rev-vdW-DF2 gives the dissociation of adsorbed N2H4 into adsorbed NH2NH and H on Ir(111) at an EtCp precoverage of 1.2 nm⁻² (1.61 nm² cell) (remark: this method missed its lab check on clean surfaces' barriers; the clean surface's cell may differ in width) a transition-state destabilisation relative to the clean surface, both energies referenced to the gas (positive = less stable) of 0.35 eV.
r²SCAN+rVV10 predicts that the reaction O-AlMeCl* + H2O2 → O-AlCl(OMe)* + H2O (oxidant's insertion; following O-H* + AlMe2Cl → O-AlMeCl* + CH4; the grafted Al is bonded to one O and one OH of the surface) on α-cristobalite SiO2(101) with 4.9 single silanols per nm² (1.63 nm² cell) has a d(Al–O) of the new bond in the product of 1.69 Å and a d(C–O) of the new bond in the product of 1.41 Å.
DD-PBE0 on HSE06 geometries predicts that La on Hf's site next to Y on Hf's site in HfO2 (Pca21) (charge -1, spin 1/2, about C1 symmetry, nucleus: La with 8 O at 2.29 to 3.08 Å, part of the defect, 2.29 Å from the atom with the most spin) (remark: this charge is never the stable one; the electron may be partly the host's own) has a net unpaired spin inside the atomic Voronoi polyhedron of 0.035 electrons.
optB88-vdW on rev-vdW-DF2 geometries gives an ordered monolayer of the alcohol C10H5F17O (R-OH → RO* + ½ H2, R = 1H,1H,2H,2H-perfluorodecyl) on bare Rh(111) surface (2.68 molecules per nm², 1 per cell) (remark: not checked against measurements; noisy by about 0.05 eV) a bare-substrate work function of 5.46 eV.
transition-state theory with Eckart tunneling on r²SCAN-D4//ωB97X-D3(BJ) predicts that the gas-phase protolysis Nb(N(CH3)2)5 + H2O2 → Nb(N(CH3)2)4(OOH) + HN(CH3)2 (remark: the same calculation in ωB97M-V missed its lab check on rates; part of the path wasn't followed, so the barrier may be higher; overstated, as the saddle lies below the reactants) has a log10(k∞/cm³ molecule⁻¹ s⁻¹) at 100 °C of -10.0, a log10(k∞/cm³ molecule⁻¹ s⁻¹) at 200 °C of -11.0, a log10(k∞/cm³ molecule⁻¹ s⁻¹) at 300 °C of -11.7 and a log10(k∞/cm³ molecule⁻¹ s⁻¹) at 400 °C of -12.2.
PBEsol at r²SCAN's lattice predicts that a nearest-neighbor H_i–Ge_La pair in A-type La2O3 (charge +2, C1 symmetry) has a H–O bond length at the defect of 1.002 Å and a d(H···O) from the defect H to the closest acceptor it faces of 1.747 Å.
PBEsol ΔSCF on r²SCAN+rVV10 geometries gives a C atom (bonded to 2 C and Si) of intact adsorbed SiPh(OMe)3 on amorphous Al2O3 bearing 7.2 OH groups per square nanometer (coverage 0.45 per nm²) (remark: not checked against measurements; one small patch, and a learned potential made the glass; the surface is metastable, as it has a lower form) a core-level C 1s binding-energy shift (relative to C bonded to 2 C and Si in gaseous SiPh(OMe)3) of 0.13 eV.
r²SCAN on r²SCAN+rVV10 geometries predicts that the reaction Al-O + NH3 → Al-NH2 + H-O of one molecule with one Al-O bond in vitreous Al2SiO5 (at one 1.8 Å bond picked as typical, with the attacked Al bonded to 4 O, and the leaving O to 1 Si and 2 Al at angles of 92° and 138° to the bond) (remark: not checked against measurements; a learned potential made the glass; other bonds change too; the search is unsure in glasses with a metal) has an energy of the pre-reaction complex relative to the gas-phase molecule and the bare glass of 0.15 eV.
transition-state theory on HSE06-D3(BJ)//r²SCAN+rVV10 gives the etch step SF4(g) → F (on 1 Zn) + SF3 (on 1 S and 1 Zn) (SF4 breaking its S-F bond) on bare zinc-blende ZnS(110) (1.22 nm² cell) (remark: not checked against measurements) a log10 of the pseudo-first-order rate constant in s⁻¹ per free site, from the gas at 1 Torr and 25 °C of -14.3, a log10 of the pseudo-first-order rate constant in s⁻¹ per free site, from the gas at 1 Torr and 250 °C of -7.7, a log10 of the pseudo-first-order rate constant in s⁻¹ per free site, from the gas at 1 Torr and 600 °C of -3.9, a log10 k (k in s⁻¹) at 25 °C, starting from the adsorbed state of -12.4, a log10 k (k in s⁻¹) at 250 °C, starting from the adsorbed state of -1.8 and a log10 k (k in s⁻¹) at 600 °C, starting from the adsorbed state of 3.9.
PBEsol on r²SCAN geometries gives Ni migration by the vacancy mechanism in ZrC (Fm-3m) (on C's site, paired with a vacancy of C, rich limits set by the pure elements or spontaneous vacancies, ignoring other compounds) (remark: the same calculation in r2SCAN missed its lab check; diffusion in real samples may be far faster) a Zr-rich activation energy for diffusion via equilibrium vacancies of 2.42 eV and a C-rich activation energy for diffusion via equilibrium vacancies of 3.39 eV.
transition-state theory on HSE06-D3(BJ)//r²SCAN+rVV10 gives the reaction O-Sn(tBu)(NMe2)2* + H2O → O-Sn(tBu)(NMe2)(OH)* + HNMe2 (co-reactant's ligand exchange; following O-H* + Sn(tBu)(NMe2)3 → O-Sn(tBu)(NMe2)2* + HNMe2; the grafted Sn is bonded to one O of the surface) on hydroxylated rutile SnO2 (110) surface with terminal and bridging OH densities of 4.7 and 4.7 nm⁻² respectively (1.29 nm² cell) (remark: r2SCAN+rVV10 missed its lab check on barriers; a lower path may exist; sensitive to the slab's thickness) a lg(r/s⁻¹) per free surface site, gas → TS, 1 Torr, 100 °C of 2.3, a lg(r/s⁻¹) per free surface site, gas → TS, 1 Torr, 200 °C of 2.3, a lg(r/s⁻¹) per free surface site, gas → TS, 1 Torr, 300 °C of 2.2, a lg(r/s⁻¹) per free surface site, gas → TS, 1 Torr, 400 °C of 2.3, a log10 k (s⁻¹) for barrier crossing from the adsorbed state, 100 °C of 5.9 and a log10 k (s⁻¹) for barrier crossing from the adsorbed state, 200 °C of 7.5.
HSE06-D3(BJ)//r²SCAN+rVV10 with a ωB97M-V cluster correction predicts that the etch step (*Ge)GeCl3 + HF(g) + H2O(g) → *GeH + GeCl3F(g) + H2O(g) (HF breaking the last Ge-Ge back bond, with H2O as the proton's relay) on Ge(111) with a monolayer of H (one on each outermost Ge atom) (1.25 nm² cell) (remark: r2SCAN+rVV10 missed its lab check on barriers) has an energy barrier from the adsorbed reactants to the transition state of 2.73 eV, a ΔETS vs. isolated reactants of 2.00 eV and a reverse barrier from the adsorbed products of 1.95 eV.
GGA-PBEsol predicts that S migration along the Σ9 (114)[1-10] symmetric tilt GB of bcc Mo (remark: the same calculation in r2SCAN missed its lab check; may depend on the cell's width) has an energy barrier for S interstitial or interstitialcy migration along [22-1] of 3.06 eV.
r²SCAN ΔSCF on r²SCAN+rVV10 geometries predicts that a surface F atom (bonded to Al of the adsorbate; 1.0 Å below the adsorbate-free surface's top heavy atom) beside reacted AlEt3 (split into C4H10AlF (with F from the slab, on F) and C2H5 (on Si)) on Si(100)-(2×1):F with F–Si–Si–F dimers (coverage 0.85 per nm²) (remark: its lab check passed, but had no case like this; other products may be lower) has a binding energy Eb of the fluorine 1s level with respect to the vacuum level of the surface without adsorbates (calibrated to one measured line) of 690.69 eV.
r²SCAN+rVV10 predicts that V_S+F near the h-BN/1L-MoS2 interface (1.5 Å into the monolayer MoS2 from interface 1) (remark: one site in one model; the defect moves or rebonds away from this site; includes a wider rearrangement of the stack; not checked against measurements) has a reaction energy for passivation exchanging atoms with gas-phase F2, Fermi level at mid-gap of monolayer MoS2, exothermic negative of -3.85 eV and a passivation reaction energy (negative if exothermic) from HF, releasing 1/2 H2 (Fermi level at mid-gap of monolayer MoS2) of -1.03 eV.
GGA-PBEsol predicts that the band of the N-H stretch of NH bonded to three Ru (one mode per cell) at the reacting site after the step NH2* → NH* + H* (earlier: NH2 is adsorbed alone) on clean Ru(0001) surface (1.0 nm² cell) (remark: the product may have lower forms) has an avg. bond length (stretching bonds) of 1.029 Å.
PBEsol ΔSCF on r²SCAN+rVV10 geometries gives a surface Ga atom (bonded to 3 N, and to Cl of the adsorbate; 0.1 Å below the adsorbate-free surface's top heavy atom) beside intact adsorbed SiMe3Cl on bare GaN(10-10) (coverage 1.01 per nm²) (remark: its lab check passed, but had no case like this; at best metastable, as a reacted form is lower) a Ga 2p3/2 binding energy shift relative to the substrate peak of 0.52 eV.
PBEsol ΔSCF on r²SCAN+rVV10 geometries gives a C atom (bonded to 3 H and C; one of 3 alike) of intact adsorbed dicobalt hexacarbonyl tert-butylacetylene on clean a-InGaZnO4 slab (coverage 0.86 per nm²) (remark: not checked against measurements; one small patch, and a learned potential made the glass) a core-level C 1s binding-energy shift (relative to C bonded to 3 H and C in gaseous CCTBA) of -0.30 eV.
ωB97M-V//ωB97X-D3(BJ) gives the product complex of the gas-phase ligand exchange Ir(acac)(cod) + Al(CH3)2Cl → Ir(cod)Cl + Al(acac)(CH3)2 (singlet; acac: acetylacetonate, cod: 1,5-cyclooctadiene) (remark: not checked against measurements) a relative enthalpy ΔH at 298 K (isolated reactants taken as zero) of -165.9 kJ/mol.